Simulation summary

Compound & Space group & Case & Theory & Result \\
\hline
Pb2HfNbO6 & P4/mmm & -2% uniaxial deformation along [100] & LDA & lattice parameter c 8.139 angstrom; crystallographic density Dx 9.912 g cm⁻³; mean nearest-neighbor separation 2.164 angstrom; min. Hf–1NN distance 1.981 angstrom; longest Hf bond length in the first coordination shell 2.065 angstrom; average lateral strain 0.472 % \\
GeSi5C2 & Pmm2 & -0.5% biaxial strain in the (001) plane & PBE & lattice parameter a 3.471 angstrom; unit-cell edge length b 3.474 angstrom; lattice parameter c 10.02 angstrom; crystallographic density Dx 3.257 g cm⁻³; mean nearest-neighbor separation 2.106 angstrom; min. Si–1NN distance 1.989 angstrom \\
In3B3P5As & P3m1 & - & PBE & V/N 18.9 Å3/atom \\
CoPt3Si4 & Pm & - & PBE & V/N 14.4 Å3/atom \\